Computed values

Ta2C (#164), indium diffusing interstitially
functional: DFT (r2SCAN)
remark: not checked against measurements
barrier to migration parallel to the (001) plane: 3.28 eV
upper bound on the migration barrier for three-dimensional diffusion: 3.93 eV
solution energy at the highest saddle point, relative to bulk In: 12.35 eV
energy of the true interstitial relative to the lowest-energy configuration, in which it occupies a host site: 0.66 eV
migration barrier for purely interstitial diffusion, without occupying a host lattice site: 2.91 eV

HfB2 (#191), iron diffusing interstitially
functional: optB86b-vdW on r2SCAN geometries
remark: not checked against measurements; a moment differs between the k-meshes; a structure wasn't relaxed in its final electronic state
barrier to migration parallel to the (001) plane: 1.46 eV
migration energy for three-dimensional diffusion: 2.04 eV
energy of the true interstitial relative to the lowest-energy configuration, in which it occupies a host site: 1.07 eV
migration barrier for purely interstitial diffusion, without occupying a host lattice site: 0.40 eV